DFT results

- geikielite (TiMgO3), (0001)-oriented surface, 4.7 Å film: PBE electron affinity 2.1 eV
- YGa2 [P6/mmm], Al substituting for Ga, 1 in 16: PBEsol lattice constant a 4.200 Å, lattice constant c 4.007 Å, mean distance from the doped site to its 3 nearest neighbours 2.431 Å, change in volume per atom 0.235 %
- ZnMgSc4O8 [No. 216]: MACE-MPA-0 (machine-learned potential) formation energy -3.2 eV/atom
- (11-20) ZnMgSSe surface [No. 156], 12.1 Å film: PBE ionization energy 6.0 eV
- RbAu4In2 [I4/mcm], (101) surface, 12.1 Å film: PBEsol (remark: doubtful) density of states within about 0.2 eV of the Fermi level 0.315 states/eV per atom
- Hf2GaSb3 [P-4m2], neutral Sb vacancy (8-fold site), 24-atom cell: r2SCAN density of states within about 0.4 eV of the Fermi level 0.432 states/eV per atom
- AlGaZn3O6 [No. 160], Si replacing Ga (SiGa), 1 in 4: mBJ computed widest gap near the Fermi level 2.786 eV, computed gap between filled and empty levels 0.000 eV
- (111) L12 Al3Li surface, 6.9 Å film: PBEsol (remark: doubtful) density of states within about 0.2 eV of the Fermi level 0.550 states/eV per atom
- AlGa4P5 [No. 44]: PBE (remark: without LO-TO splitting) highest zone-center phonon frequency 428 cm-1
- 4H-SnS2, sheet, 1 layer: PBE0@PBE ionization energy 7.7 eV; vs expt.: SnS2 (P-3m1): ionisation energy = 6.44 eV (single crystal, 300 K, slight surface contamination, possible band bending, XPS)
- Al4Mg [No. 2]: PET-OMAD-S (machine-learned potential) (remark: doubtful) shear modulus (Hill average) 32.43 GPa, Young's modulus (Hill average) 84.47 GPa, Poisson's ratio (Hill average) 0.302, longitudinal speed of sound in a polycrystal 6.708 km/s, transverse speed of sound in a polycrystal 3.570 km/s, elastic Debye temperature 459.5 K
- (10-10) cinnabar-type HgSe surface [No. 152], 13.5 Å film: LDA computed smallest direct gap 0.917 eV; vs expt.: bulk HgSe (F-43m): band gap = 0.0 eV (zero-gap material)
- GaIn3Se2S2 [No. 160], neutral S vacancy (VS) (site 2 of 2), 32-atom cell, from the pure elements: SevenNet-l3i5+D3(BJ) (machine-learned potential) formation energy 2.0 eV
- (001) TiSe surface [No. 62], 12.5 Å film: LDA work function 4.2 eV
- MoWS4 [No. 187], N replacing S (NS) (next to 3 W), 1 in 16: PET-OMat-S (machine-learned potential) (remark: doubtful: it includes the strain energy of another functional's geometry) substitution energy 1.6 eV
- Ga3InTe2S2 [No. 156], I replacing Te (ITe) (site 2 of 2), 1 in 8: PBE+D3(BJ) (remark: doubtful) substitution energy 0.1 eV
- GeSiO4 [No. 65]: PBEsol volume 9 Å³/atom
- SnCuAg2 [No. 59]: PET-OMat-S (machine-learned potential) lowest optical phonon at the zone centre (negative if imaginary) 16.98 cm⁻¹
- Be4ReGa [F-43m], neutral C interstitial, 24-atom cell, from the pure elements: MACE-MPA-0 (machine-learned potential) formation energy 1.6 eV
- MnSrSbF [No. 129], Zn replacing Mn (ZnMn), 1 in 8: PBEsol lattice constant a 4.211 Å, lattice constant c 9.393 Å, mean distance from the doped site to its 8 nearest neighbours 2.856 Å, change in volume per atom 0.301 %
- β-MoGe2 [I4/mmm], Ga substituting for Ge, 1 in 18: PBEsol density of states within about 0.4 eV of the Fermi level 0.285 states/eV per atom
- MgCdZn2O4 [Cm], (010) surface, 6.7 Å film: PBE+D3(BJ) ionization energy 5.8 eV
- chalcopyrite AlCuTe2: MS2 computed widest gap near the Fermi level 1.584 eV, computed gap between filled and empty levels 1.584 eV; vs expt.: band gap = 2.06 eV (approximate)
- wolframite-type VInO4, neutral vanadium-on-In antisite defect, 24-atom cell: PBE net spin moment of the cell 2 μB